Calculated properties

Formula, Symmetry, Case, Theory, Remark, Result
Ge(110) surface covered with adsorbed hydrogen, -, "neutral N atom on Ge's site, 1.36 nm² surface cell", rev-vdW-DF2//r2SCAN+rVV10, r2SCAN+rVV10 missed its lab check, "ΔE_seg(L6→L1, the top layer), negative for favourable segregation -1.29 eV; segregation energy from the 6th to the 2nd atomic layer, negative if favorable -0.30 eV; total-energy difference E_3rd layer − E_6th layer -0.04 eV; E(layer 4) − E(layer 6) -0.03 eV; segregation energy from the sixth atomic layer to the top atomic layer, with that site's H released to the gas as ½ H2 (negative if favourable) -1.40 eV"
"a-InGaZnO4 (low density, 5.24 g/cc)", -, "Ga atom (bonded to 4 O; 3.42 Å from the defect) at an O vacancy with one H 2.5 Å away (charge -1; as H on metal; the missing O was bonded to 1 In and 2 Zn; the metals nearest to the vacant site are Zn at 1.2 Å, In at 1.9 Å, Zn at 2.8 Å, Ga at 3.1 Å and Ga at 3.4 Å)", r²SCAN, "not checked against measurements; a learned potential made the glass; metals trap two of the electrons, and in HSE06 such forms are almost never as stable as charge +1; without the cell's charged background, about 0.2 eV higher per unit of positive charge; with the core hole its sign may differ", initial-state Ga 1s core-level binding energy shift relative to the Ga average in the defect-free film -0.18 eV; initial-state Ga 1s core-level shift (CLS) from the same atom's binding energy in the pristine structure -0.10 eV
single Si atom adsorbed on clean InP(110), -, -, transition-state theory on rev-vdW-DF2 with r2SCAN+rVV10's prefactor, "the same calculation in r2SCAN+rVV10 missed its lab check on barriers; a lower route may have been missed; the adatom is metastable, as it's lower once it enters or rearranges the surface", adatom hop rate per path along the second-easiest diffusion direction at 25 °C 220 s⁻¹; adatom hop rate per path along the second-easiest diffusion direction at 100 °C 29000 s⁻¹; adatom hop rate per path along the second-easiest diffusion direction at 250 °C 7.7e+06 s⁻¹; adatom hop rate per path along the second-easiest diffusion direction at 400 °C 1.7e+08 s⁻¹
DEZ on clean RuO2(110), -, "coverage 0.85 per nm², reacted: split into ZnC2H5 (on O) and C2H5 (on O), 1 Zn-C bond opened", r2SCAN+rVV10, this method missed its lab check; the slab's magnetism is unchecked; the slab's magnetism is probably much exaggerated; other products may be lower, "energy of reactive adsorption from the gas phase, negative for exothermic adsorption -3.45 eV"
bare AlN(10-10), -, "ordered monolayer of the sulfonic acid C6H6O3S (R-SO3H → RSO3* + H*, R = phenyl, H* on a surface anion), 4.32 molecules per nm², 2 per cell", optB88-vdW on rev-vdW-DF2 geometries, not checked against measurements, reaction energy per molecule relative to the uncoated surface and gas-phase molecules (negative = favorable) -4.90 eV
gas-phase dissociation SnEtCl3 → SnEtCl2 + Cl, -, -, CCSD(T)//ωB97X-D3(BJ), not checked against measurements, bond dissociation energy at 0 K 3.77 eV
amorphous GaZnO_x (Ga/Zn = 2/1), -, "Ga atom (bonded to 4 O; 2.94 Å from the defect) at an O vacancy holding one H (charge +1; as H on metal; the missing O was bonded to 3 Ga; nearest metals Ga at 1.8 Å, Ga at 1.9 Å, Ga at 2.9 Å, Ga at 3.5 Å and Zn at 3.5 Å)", HSE06 on r2SCAN geometries, such values missed their lab check; a learned potential made the glass, ⁷¹Ga quadrupolar coupling constant C_Q 27.5 MHz
"magnesium- and hafnium-codoped wurtzite AlN, with 8.33% and 8.33% of cation sites occupied, respectively", -, "(0001) film under +3% biaxial strain, one quasirandom Al40Mg4Hf4N48 supercell, lowest of the unconstrained polarization-reversal paths found, 48 f.u. reversed", HSE06 on r2SCAN+rVV10 geometries, -, calculated band gap (at the transition state) 3.6 eV
Ta2N, P-31m, "Rh on N's site, the lowest of the inequivalent sites, rich limits set by the pure elements or spontaneous vacancies, ignoring other compounds", RPBE on r2SCAN geometries, not checked against measurements, "Rh impurity formation energy in the Ta-rich limit, referenced to bulk Rh 3.67 eV; Rh impurity formation energy in the N-rich limit, referenced to bulk Rh 6.02 eV"
gas-phase dissociative electron attachment e⁻ + Co(vtms)(CO)2(NO) → Co(CO)2(NO)⁻ + SiMe3(vinyl), -, vtms: vinyltrimethylsilane, r2SCAN-D4//ωB97X-D3(BJ), not checked against measurements, thermochemical threshold at 0 K -0.55 eV
AuAl2, Fm-3m, "free-standing 0.77 nm diameter [110] nanowire, 11 atoms per repeat, as Al7Au4", RPBE on rescaled r2SCAN geometries, -, N(E_F) 0.393 states/(eV atom)
non-crystalline Al2O3 carrying 7.2 fluorine atoms per nm² of surface, -, "O atom (bonded to C and Al, and to Al of the surface) of intact adsorbed AlMe2(OiPr), coverage 0.90 × 10¹⁴ cm⁻²", PBEsol ΔSCF on r2SCAN+rVV10 geometries, "its lab check passed, but had no case like this; one small patch, and a learned potential made the glass; the surface is metastable, as it has a lower form; a bond of the surface opens", "O 1s BE (vs. E_vac of the adsorbate-free surface, one-point calibration to experiment) 538.45 eV; XPS chemical shift of O 1s from the substrate component 0.71 eV"
NiSi2 (nickel silicide), "Fm-3m, cubic", Be_i migration, r²SCAN, -, "Q_Bader(Be), lowest-energy state 1.59 e; magnetic moment of Be in the lowest-energy state 0 μB; defect relaxation volume in the ground state 10.1 Å^3; nearest beryllium-silicon separation in the lowest-energy state 2.11 Å; nearest beryllium-nickel separation in the lowest-energy state 2.35 Å"
gaseous SnH(OMe)3, -, name: hydridotrimethoxotin, G0W0@ωB97X-D3(BJ)//ωB97X-D3(BJ), not checked against measurements, "vertical ionization energy from occupied level 8 (counted from the HOMO, degenerate levels as one) 15.8 eV; vertical ionization energy from occupied level 9 (counted from the HOMO, degenerate levels as one) 17.7 eV; vertical ionization energy from occupied level 10 (counted from the HOMO, degenerate levels as one) 22.1 eV; vertical ionization energy from occupied level 11 (counted from the HOMO, degenerate levels as one) 30.3 eV"
self-standing graphene sheet, -, "one impact of a neutral 25 eV Ar atom, incident along the normal, aimed at a point 0.1 Å from the highest C atom, on a line that passes 0.10 Å from C at the top and 1.36 Å from C at the top, slab at 0 K, at the moment of the greatest force on the projectile", PBEsol on r2SCAN geometries, "not checked against measurements; one trajectory, not a mean", "E_pot − E_pot(slab at rest, projectile at ∞) 11.63 eV"
"H-covered Si(110) surface, apart from the reacting sites", -, "reaction CH3* + H* → CH4(g) (recombinative desorption) at two top atoms that face each other across a trough (Si-CH3 and Si-H), 1.25 nm² surface cell", transition-state theory on r2SCAN+rVV10, this method missed its lab check on barriers, "base-10 logarithm of the rate constant (s⁻¹) at 400 °C, with the start of the path as the reference state -8.3; base-10 logarithm of the rate constant (s⁻¹) at 600 °C, with the start of the path as the reference state -3.3; base-10 logarithm of the rate constant (s⁻¹) at 800 °C, with the start of the path as the reference state -0.2; base-10 logarithm of the rate constant (s⁻¹) at 1000 °C, with the start of the path as the reference state 1.9"